Compound; Space group; Case; Theory; Remark; Result
RbNiAsF6; No. 143; fixed RbNiSbF6 cell; HSE06; -; largest local spin magnetic moment μ_spin 1.766 μB
RbCrS2; No. 160; -1% (10-10) biaxial strain; PBEsol; -; "largest local spin magnetic moment μ_spin 2.834 μB; ΔE vs. the undeformed cell 1.607 meV atom⁻¹; direction-averaged in-plane stress σ_ip (positive for tension) -1.255 GPa"
VNb; No. 227; fixed TaNb cell; BEEF-vdW; doubtful; largest local spin magnetic moment μ_spin 0.610 μB
PtCoZnGa; No. 216; -; PBEsol; not the ground state; largest local spin magnetic moment μ_spin 0.489 μB